DFT results

RPBE ΔSCF on r2SCAN+rVV10 geometries gives a surface Ta atom (bonded to 5 N, and to C of the adsorbate; 2.6 Å below the adsorbate-free surface's top heavy atom) beside reacted CF (split into C (on N and Ta) and F (on Ta)) on distorted form of the adsorbate-free c-TaN(100) surface (coverage = 0.65/nm2) (remark: its lab check passed, but had no case like this; the thin slab distorts; the surface is metastable, as it has a lower form; the slab is probably too thin, so it may be 0.4 eV off; other products may be lower) a core-level Ta 4f7/2 binding-energy shift (relative to the substrate's own line) of -0.62 eV.